Calculations on a freestanding sheet of Sn₂SiTe₄Se₂ with DFT-r2SCAN yield an electronic DOS in a window of about ±0.2 eV centered on the Fermi energy of 0.213 states/eV per atom.
With rev-vdW-DF2, we obtain for 1T-chromium disulfide an electronic DOS in a window of about ±0.2 eV centered on the Fermi energy of 0.663 states/eV per atom, a mean Fermi velocity ⟨v_F⟩ of 2.689 10⁵ m/s, a spin polarisation in the vicinity of the Fermi level of 85.72 % and a highest spin magnetic moment among all atomic sites of 2.298 μ_B.